First-principles data

| Compound | Space group | System | Theory | Result |
|---|---|---|---|---|
| TiZrCa₂Ge₂O₁₀ | P1̄, triclinic | (1 1 0) surface plane | r2SCAN | ionization potential 6.84 eV |
| Ga₇Sr₂Li | C222, orthorhombic | (0 1 1) surface plane | r2SCAN | specific surface energy 0.80 J/m2 |
| Cd₄TeS₃ | Pmn2₁, orthorhombic | - | r²SCAN+rVV10 | atomic volume 27.2 Å³ per atom |
| PtTi₃N | R3̄c, rhombohedral | (101̄4) surface plane | r2SCAN | specific surface energy 2.33 J/m2 |